Q: What does r2SCAN meta-GGA give for an In atom (bonded to 5 O; 2.56 Å from the defect) at an O vacancy holding one H (charge -1; as H on metal; the missing O was bonded to 2 In and 1 Ga; nearest metals In at 1.6 Å, In at 2.0 Å, In at 2.9 Å, In at 3.5 Å and Ga at 3.5 Å) in amorphous InGaZnO4 with a low mass density of 5.24 g cm⁻³ (remark: such values missed their lab check, which had only other elements; a learned potential made the glass; metals trap two of the electrons, and in HSE06 such forms are almost never as stable as charge +1)?
A: The ¹¹⁵In C_Q is 340 MHz and the ηQ is 0.48.